{"formula": "the reaction CH3C(CH3)O* → CH3C(CH2)O* + H* on Cu(111)", "xc": "rev-vdW-DF2", "remark": "this method missed its lab check", "forward activation barrier from the adsorbed reactant [eV]": 0.99, "saddle-point energy with respect to the gaseous reactant [eV]": 0.54}
{"formula": "the reaction W((CH3)3CN)* → W* + (CH3)3CN* on Si-terminated tetragonal WSi2(112)", "xc": "rev-vdW-DF2", "remark": "this method missed its lab check; no saddle was found on the path", "barrier along the proposed path, relative to the adsorbed reactant [eV]": 1.36}
{"formula": "CH3CNCH2* → CH2CNCH2* + H* on Ni/Si-terminated NiSi(111)", "xc": "harmonic transition-state theory on r2SCAN+rVV10//rev-vdW-DF2", "remark": "the same calculation in rev-vdW-DF2 missed its lab check on barriers", "log10 k_fwd (s⁻¹) at 200 °C": 3.7, "log10 k_fwd (s⁻¹) at 300 °C": 5.2, "log10 k_fwd (s⁻¹) at 400 °C": 6.3}
{"formula": "a vacancy of O at the 180° domain wall on (110) in polar orthorhombic (Pca21) HfO2", "case": "with the tetragonal pattern reversed and the polar layers in register, charge +2, defect at (0.25, 0.75, 0.25) of the non-polar parent's cell, 3-fold O site, one defect per 73 Å² of wall", "xc": "PBEsol on r2SCAN+rVV10 geometries", "remark": "not checked against measurements; uncorrected for its images' field, which can attract the wall", "E_bind (defect–wall, positive when attractive) [eV]": 0.865, "absolute energy difference between the two domains [eV]": 0.000}
{"formula": "reaction OsO2F(g) → OsO2(g) + F(g)", "xc": "PBE0-D3(BJ)//ωB97X-D3(BJ)", "remark": "not checked against measurements", "bond dissociation energy (BDE) at 0 K [eV]": 4.95}
{"formula": "O_i in a-In-Zn-O (In:Zn = 5:1)", "case": "at a site where it rests at charge 0 as a peroxide ion, with O bonded to In at 2.19 Å, In at 2.26 Å, In at 2.37 Å, and O bonded to In at 2.18 Å, Zn at 2.20 Å, In at 2.23 Å", "xc": "HISS", "remark": "a learned potential made the glass; not checked against measurements, and a related check on crystals missed; one site in one model", "E_c − ε(0/2-) [eV]": 0.91, "ε(0/2-) − E_v [eV]": 1.91}
{"formula": "SiIOC(CH3)(CHC(CH3)(O))(a) fragmentation to acac(a) + SiI(a) on (110)-oriented CsCl-type RuSi with Ru and Si in the terminating layer", "case": "acac: acetylacetonate", "xc": "RPBE//rev-vdW-DF2", "remark": "not checked against measurements", "ΔE of reaction with adsorbates at infinite separation [eV]": 0.28}
{"formula": "germanium", "case": "H–vacancy complex (H_{i}–V_{Ge}), net spin 1 μB at charge 0 and 0 μB at charge -1", "xc": "HISS", "remark": "the spin is unsure; a lower electronic state was found; such values missed their lab check", "energy released on relaxing charge state 0 from the equilibrium geometry of charge state -1 to its own [eV]": 0.20, "Huang–Rhys S of the final charge state 0 after a vertical transition at the geometry of charge state -1": 16, "effective harmonic phonon energy of the q = 0 potential energy curve in the 0/-1 configuration coordinate diagram [meV]": 12, "energy released on relaxing charge state -1 from the equilibrium geometry of charge state 0 to its own [eV]": 0.23, "Huang–Rhys S of the final charge state -1 after a vertical transition at the geometry of charge state 0": 16, "effective harmonic phonon energy of the q = -1 potential energy curve in the 0/-1 configuration coordinate diagram [meV]": 14}
{"formula": "InGaZnO4 (amorphous, low density, 5.24 g/cm³)", "case": "O atom (bonded to 3 Ga; to 3 Ga and 1 Zn without the defect; 2.69 Å from the defect) at an O vacancy holding one H (charge +1; as H on metal; the missing O was bonded to 2 In and 1 Ga; nearest metals In at 2.0 Å, Ga at 2.0 Å, In at 2.1 Å, Ga at 3.0 Å and In at 3.5 Å)", "xc": "r2SCAN", "remark": "such values missed their lab check; a learned potential made the glass", "¹⁷O quadrupolar coupling constant C_Q [MHz]": -3.74, "electric field gradient asymmetry parameter": 0.81}
{"formula": "ring-closed CH2CH2CH2CHCH adsorbed on the aluminum-terminated (110) face of Al3Ta", "xc": "rev-vdW-DF2", "smallest bond length between C of the adsorbate and Al of the surface [Å]": 2.03, "longest C-C bond length in the adsorbate [Å]": 1.57}
{"formula": "Si5H12 adsorbate on the (101) surface of α-cristobalite SiO2 with a single silanol coverage of 4.9 per nm²", "case": "coverage 0.61 per nm², intact", "xc": "rev-vdW-DF2//r2SCAN+rVV10", "remark": "the same calculation in r2SCAN+rVV10 missed its lab check", "binding energy to the surface (negative if bound) [eV]": -0.50}
{"formula": "Si–Ge bond oxidation by peracetic acid in water (SiH2F–GeH3 cluster model of SiGe)", "case": "3 further explicit waters, etchant at 1 mol/L, multistep oxidation", "xc": "ωB97M-V/C-PCM//B3LYP-D4", "remark": "this method missed its lab check; ωB97M-V's barriers for Ge and SiGe are far above those from measured etch rates", "ΔG‡(25 °C, largest rise from reactants or any earlier minimum) [kJ/mol]": 83.3, "common logarithm of the transition-state theory (TST) rate per bond per second in 1 molar etchant at 25 °C": -1.8}
{"formula": "antiparallel bilayer of GaSe-type AlTe on InSe in AbbA AccA stacking", "case": "sites lettered from the bottom, anions in capitals, strained to a common lattice", "xc": "optB86b-vdW", "remark": "not checked against measurements; sensitive to the choice of valence shells", "energy relative to AbbA BaaB stacking [meV per unit cell]": 85.69, "van der Waals gap (distance between facing atomic planes) [Å]": 3.961}
{"formula": "surface reaction CH3CH2C(O)CHCHCHCH* + O* ⟶ CH3CHC(O)CHCHCHCH* + OH* on the Ni(111) slab", "xc": "RPBE//rev-vdW-DF2", "remark": "the barrier may be too low, as DFT didn't follow the whole path", "activation barrier with respect to the separately adsorbed reactants [eV]": 0.75}
{"formula": "Σ9 (110)/(-7-78)[1-10] asymmetric tilt grain boundary in bcc Mo", "xc": "r2SCAN", "shortest molybdenum-molybdenum distance [Å]": 2.40}
{"formula": "non-crystalline In–Ga–Zn oxide with [In]:[Ga]:[Zn] = 3:2:1", "case": "O atom (bonded to 3 In and 1 Zn; 3.76 Å from the defect) at interstitial H (charge -1; as a hydroxyl; nearest metals Ga at 2.3 Å, Zn at 2.5 Å, Ga at 2.6 Å, In at 2.8 Å and In at 2.8 Å)", "xc": "LAK on r2SCAN geometries", "remark": "such values missed their lab check; a learned potential made the glass; metals trap two of the electrons, and in HSE06 such forms are almost never as stable as charge +1; includes a lasting rearrangement of the glass", "¹⁷O quadrupolar coupling constant C_Q [MHz]": 2.83}